First-principles data

| Formula | System | Method | Remark | Binding energy to a neighbouring Ru vacancy (positive if they attract) [eV] |
|---|---|---|---|---|
| Zr-for-Ru substitution in amorphous Ru₅₀Zr₅₀ | unweighted average over sites | RPBE on r2SCAN geometries | not checked against measurements; a learned potential made the glass; only 2 sites gave a value; sites were chosen for an easy hop of the host's atom | -0.22 |
| Ti on Ru's site in amorphous Ru50Zr50 | mean over sites | PBEsol on r2SCAN geometries | not checked against measurements; a learned potential made the glass; some hops differ from the host atom's; sites were chosen for an easy hop of the host's atom | -0.42 |